Computed values

amorphous InGaZnO4 of low density (5.53 g/cm³), O atom (bonded to 1 In, 1 Ga and 2 Zn; 3.01 Å from the defect) at an O vacancy (charge 0; the missing O was bonded to 2 In, 1 Ga and 1 Zn; nearest metals Ga at 1.4 Å, Zn at 1.6 Å, In at 2.5 Å, In at 2.9 Å and Ga at 3.1 Å) by HSE06 on r2SCAN geometries (remark: such values missed their lab check; a learned potential made the glass) → C_Q(¹⁷O) -1.97 MHz